Calculated properties

- K4Sc3SbS8 (#12): r2SCAN+rVV10 volume 23.4 Å³ per atom
- iron(II) chromate (#109): r2SCAN+U magnetic moment 1.00 μB per atom